Calculated properties

r²SCAN+D3(BJ) predicts that SbI3 [P6_3] has a unit-cell parameter a of 7.484 Å, a c lattice constant of 7.168 Å, a ρ of 4.799 g/cm³, a ⟨dNN⟩ of 2.803 Å, a minimum first-shell coordination distance d_min of I of 2.803 Å and a longest I–neighbour distance in the first coordination sphere of 3.475 Å. In experiments on SbI3 (hexagonal, R-3), the density is 4.85 g/cm³ (297 K). PBE+U predicts that Ag4MnSeO6 [C2/c] has a unit-cell parameter a of 11.24 Å, a b of 11.48 Å, a c lattice constant of 5.290 Å and a lattice angle β of the conventional cell of 108.5 °. r2SCAN meta-GGA predicts that Ta2Nb2CN3 [I4/mmm] has a unit-cell parameter a of 4.421 Å, a c lattice constant of 8.868 Å, a ρ of 11.53 g/cm³, a ⟨dNN⟩ of 2.191 Å, a minimum first-shell coordination distance d_min of Nb of 2.158 Å and a longest Nb–neighbour distance in the first coordination sphere of 2.276 Å. DFT (PBEsol) predicts that LaInGa [P-6m2] has a unit-cell parameter a of 4.510 Å, a c lattice constant of 4.379 Å, a ρ of 6.965 g/cm³, a ⟨dNN⟩ of 2.870 Å, a minimum first-shell coordination distance d_min of In of 2.604 Å and a longest In–neighbour distance in the first coordination sphere of 2.604 Å. DFT (PBE) predicts that Hf2ZrC3 [Cmcm] (-0.8% biaxial strain in the (001) plane) has a unit-cell parameter a of 4.635 Å, a b of 13.90 Å, a c lattice constant of 4.688 Å, a ρ of 10.64 g/cm³, a ⟨dNN⟩ of 2.312 Å and a minimum first-shell coordination distance d_min of C of 2.308 Å. DFT (PBEsol) predicts that YSc2InN4 [R-3m] (+2% biaxial strain in the (10-10) plane) has a unit-cell parameter a of 3.268 Å, a c lattice constant of 32.34 Å, a ρ of 5.734 g/cm³, a ⟨dNN⟩ of 2.276 Å, a minimum first-shell coordination distance d_min of Y of 2.378 Å and a longest Y–neighbour distance in the first coordination sphere of 2.401 Å. DFT (PBE) gives K2NaCl3 [I4/mmm] a unit-cell parameter a of 4.382 Å, a c lattice constant of 18.32 Å, a ρ of 1.960 g/cm³, a ⟨dNN⟩ of 2.968 Å, a minimum first-shell coordination distance d_min of Na of 2.901 Å and a longest Na–neighbour distance in the first coordination sphere of 3.098 Å. DFT (PBEsol) predicts that NbWCN [P3m1] has a unit-cell parameter a of 2.917 Å, a c lattice constant of 5.716 Å, a ρ of 11.93 g/cm³ and a ⟨dNN⟩ of 2.186 Å.